Calculated properties

PBEsol predicts that C-site Pb (PbC) in beta-SiC (charge state q = 0) has an isotropic on-site force constant of Pb of 23.3 eV/Å².

r2SCAN gives Si-site Pb (PbSi) in zinc blende Ge0.5Si0.5 (ordered structure, neutral charge state) an isotropic on-site force constant of Pb of 11.3 eV/Å².